Calculated properties

formula; symmetry; system; functional; remark; result
magnesium telluride; P42/mnm, No. 136; (100) face, 7.8 Å film; HSEsol; doubtful: it includes the strain energy of another functional's geometry; surface energy σ 0.1 J/m^2
Ge6SiC; R3m, No. 160; (11-20) face, 9.5 Å film; HSE06 hybrid DFT; -; ionisation energy 4.9 eV